First-principles data

formula; symmetry; method; remark; density of states within about 0.4 eV of the Fermi level [states/eV per atom]
monoclinic ZrSe3; P21/m, no. 11; rVV10; doubtful: the result may have an error that comes from the set-up or the analysis; 0.114